## monoclinic TaNb3N4 (#6), +1% uniaxial strain along [010]
PET-OMat-S (machine-learned potential) results
V/N: 13.3 Å3/atom

## RuNiSi4 (R-3m)
AM05 results
electronic DOS in a window of about ±0.2 eV centered on the Fermi energy: 0.345 states/eV per atom

## Mn6PtNiN2 (P4/mmm)
LDA results
V/N: 9.8 Å3/atom

## TaMoW2 (F-43m)
rev-vdW-DF2 results
remark: without LO-TO splitting
highest-frequency Γ mode without LO–TO splitting: 228 1/cm

## rhombohedral FeSe (iron(II) selenide) (#166)
LDA results
net magnetization: 0.00 μB/atom

## Li12TeMoN8 (P-4m2)
PBEsol results
ΔH_f: -0.62 eV per atom

## Hg4CdSeTe4 (I-4)
SevenNet-l3i5 (machine-learned potential) results
V/N: 35.6 Å3/atom

## LaSi6 (P4/nbm)
MACE-MPA-0 (machine-learned potential) results
lowest zone-center optical phonon frequency (negative if imaginary): 29.43 1/cm

## hexagonal BaO (barium oxide) (#194)
LDA results
ΔH_f: -2.78 eV per atom
observed: BaO (Fm-3m): formation enthalpy = -558 kJ/mol, or -2.89 eV/atom (298 K)

## CrFeCo4Ge2 (R-3m), -2% biaxial strain in the (0001) plane
PBEsol results
net magnetization: 1.23 μB/atom

## rhombohedral AuBiNCl (#160)
PBE results
theoretical energy band gap: 0.21 eV

## orthorhombic TaVO5 (#26)
PBEsol results
theoretical energy band gap: 0.87 eV